Computed values

r²SCAN gives the bcc Mo Σ11 (332)[1-10] symmetric tilt grain boundary containing S (A = 0.93 nm² per solute) (remark: not checked against measurements) a solute segregation energy at the as-cleaved fracture surface, no redistribution to more stable sites, relative to a substitutional site in bulk Mo (negative means attraction to the surface) of -4.50 eV.